{"compound": "ScInO₃(100) surface", "space_group": "C2/m", "system": "slab thickness = 11.5 Å", "method": "PBE", "ionization potential [eV]": 6.62}
{"compound": "LiBO₂", "space_group": "I4̄2d", "system": "Co_B center, sublattice concentration 1/8", "method": "PBEsol0", "computed gap between filled and empty levels [eV]": 4.210, "net spin moment of the cell [μB]": 4, "largest spin moment on one atom [μB]": 3.017}
{"compound": "WVO₄(010) surface", "space_group": "Cmmm", "system": "slab thickness = 6.7 Å", "method": "PBE", "density of states within about 0.2 eV of the Fermi level [states/eV per atom]": 0.605}
{"compound": "ordered Al₀.₅Ga₀.₅As(100) surface", "space_group": "P4̄m2", "system": "slab thickness = 6.1 Å", "method": "HSE06@PBE", "computed smallest direct gap [eV]": 1.351}
{"compound": "ZrSSe", "space_group": "P3m1", "system": "sheet, 2 layers", "method": "rSCAN", "remark": "doubtful", "electron affinity [eV]": 5.24}
{"compound": "covellite CuS", "space_group": "P63/mmc", "system": "neutral S vacancy (4-fold site), 36-atom cell, Cu-rich", "method": "PET-MAD-S 1.6 (machine-learned potential)", "defect formation energy [eV]": 1.13}
{"compound": "MoB₄(110) surface", "space_group": "Immm", "system": "slab thickness = 15.2 Å", "method": "PBE", "work function [eV]": 5.05}
{"compound": "HfMoN₂(112̄0) surface", "space_group": "P6̄m2", "system": "slab thickness = 6.0 Å", "method": "SevenNet-l3i5 (machine-learned potential)", "surface energy [J/m²]": 1.69}
{"compound": "SnPtSe₄", "space_group": "P2/m", "method": "PBEsol", "remark": "doubtful", "density of states within about 0.2 eV of the Fermi level [states/eV per atom]": 0.102}
{"compound": "ordered InP₀.₅Sb₀.₅", "space_group": "P4̄m2", "method": "PBEsol", "volume [Å³ per atom]": 29.8}
{"compound": "SnPbSi₂Ge₄", "space_group": "Cm", "method": "GFN1-xTB (tight binding)", "bulk modulus [GPa]": 66}
{"compound": "Mg2SSe", "space_group": "R3m", "system": "neutral H interstitial, 32-atom cell", "method": "HSE06@PBE", "computed widest gap near the Fermi level [eV]": 1.638, "computed gap between filled and empty levels [eV]": 1.638, "net spin moment of the cell [μB]": 1, "largest spin moment on one atom [μB]": 0.186}